Simulation summary

| Compound | Space group | Case | Method | Remark | Result |
|---|---|---|---|---|---|
| Rh | Fm-3m | - | r²SCAN | - | density of states within about 0.2 eV of the Fermi level 1.292 states/eV per atom; mean Fermi velocity 6.189 10⁵ m/s |
| ReTiS2Se2 | P3m1 | - | rev-vdW-DF2 | - | net magnetic moment 0.14 μB per atom |
| Ti2SiO6 | C2, #5 | ε_[001] = -1%, uniaxial | r²SCAN | doubtful | mean electron effective mass 1.77 electron masses |
| Al2GaYN4 | P-42m, #111 | at the lattice parameters of InGaAl2N4 | LDA | - | computed smallest direct gap 3.007 eV |